Simulation summary

Na5 S5 U1 in C2/m by DFT (r2SCAN) -> mean Na Bader volume 9.9 Å3, mean U Bader volume 18.6 Å3, mean S Bader volume 37.0 Å3
C6H7BrN2O2 in Fdd2 by r2SCAN+rVV10 -> mean C Bader volume 10.6 Å3, mean H Bader volume 4.4 Å3, mean O Bader volume 15.7 Å3, mean N Bader volume 9.8 Å3, mean Br Bader volume 40.6 Å3
Cr1 F6 Fr3 in Fm-3m by r2SCAN+U -> mean Fr Bader volume 39.0 Å3, mean Cr Bader volume 7.5 Å3, mean F Bader volume 15.9 Å3
Ac1 Ni1 Pu1 S4 in P-1 by DFT (r2SCAN) -> mean Ni Bader volume 11.7 Å3, mean Ac Bader volume 23.8 Å3, mean Pu Bader volume 19.6 Å3, mean S Bader volume 25.3 Å3